DFT results

Within r²SCAN shifted to the HSE06 gap, RbPuO3Cl in P21/m is found to have an onset of direct absorption at 1 per μm of 2.81 eV, a calculated onset above band gap of 0.00 eV, an onset of direct absorption at 10 per μm of 2.96 eV, a direct absorption at 589 nm of 0.00 per μm and an efficiency of an ideal solar cell 0.5 μm thick by direct absorption of 6.9 %.

Y2NiCoO6 in R-3 was studied in r²SCAN+U, where its field gradient Vzz (Co) equals 12.9 ×10²¹ V/m², its field gradient's asymmetry (Co) equals 0.00, its quadrupole coupling size (Co) equals 131 MHz, its highest NQR line (Co) equals 28.1 MHz, its field gradient Vzz (O) equals 9.13 ×10²¹ V/m² and its field gradient's asymmetry (O) equals 0.27.

Within r2SCAN, Ir1 Pd3 Ti8 in P4/mmm is found to have an interband ε2 (0.5 eV) of 38, an interband ε2 (0.75 eV) of 46, an interband ε2 (1 eV) of 39, an interband ε2 (1.25 eV) of 36, an interband ε2 (1.5 eV) of 36 and an interband ε2 (2 eV) of 28.

Cu4 Sc1 Sn1 in F-43m was studied in r2SCAN (remark: elastically unstable), where its elastic constant (C11) equals 95.3 GPa, its elastic constant (C12) equals 136 GPa and its elastic constant (C44) equals 54.7 GPa.